Computed values

We ran r²SCAN+rVV10 on Cd3Si2As2Te4 in I-42d and found that its elastic shear modulus is 22 GPa and its Young's modulus is 57 GPa.

We ran r²SCAN+D3 on LiBaAsSe3 in P-3 and found that its elastic shear modulus is 9 GPa and its Young's modulus is 26 GPa.

When monoclinic Cu2FeAlO4 in P2/c is calculated with r²SCAN+U, the elastic shear modulus is 65 GPa and the Young's modulus is 173 GPa.

We ran r²SCAN+rVV10 on orthorhombic KInSe in Pmn21 and found that its elastic shear modulus is 9 GPa and its Young's modulus is 24 GPa.

We ran r²SCAN on rhombohedral Mg2Al3CrS8 in R-3m and found that its elastic shear modulus is 40 GPa and its Young's modulus is 104 GPa.

We ran r²SCAN+U on orthorhombic FeSn2SbO8 in Cmmm and found that its elastic shear modulus is 101 GPa and its Young's modulus is 261 GPa.

When cubic Nb6IrSi in Pm-3 is calculated with r²SCAN, the elastic shear modulus is 96 GPa and the Young's modulus is 249 GPa.

When rhombohedral NaSn2S4 in R-3m is calculated with r²SCAN, the elastic shear modulus is 14 GPa and the Young's modulus is 35 GPa.

We ran r²SCAN on orthorhombic MnCo2B4 in Immm and found that its elastic shear modulus is 162 GPa and its Young's modulus is 403 GPa.

When tetragonal Pr2Dy2Bi2O8BrCl in P4mm is calculated with r²SCAN, the elastic shear modulus is 35 GPa and the Young's modulus is 88 GPa.

We ran r²SCAN on HfTiN2 in R-3m and found that its elastic shear modulus is 179 GPa and its Young's modulus is 441 GPa.

We ran r²SCAN+D4 on rhombohedral Y3N2F2 in R-3m and found that its elastic shear modulus is 81 GPa and its Young's modulus is 200 GPa.

When Ta3C2S in R3m is calculated with r²SCAN, the elastic shear modulus is 158 GPa and the Young's modulus is 396 GPa.

When trigonal HfTaN in P3m1 is calculated with r²SCAN, the elastic shear modulus is 137 GPa and the Young's modulus is 346 GPa.

When La3Sc2Ga3O12 in Ia-3d is calculated with r²SCAN, the elastic shear modulus is 75 GPa and the Young's modulus is 193 GPa.

When Sr3PbCu8O8 in P-1 is calculated with r²SCAN+U, the elastic shear modulus is 20 GPa and the Young's modulus is 55 GPa.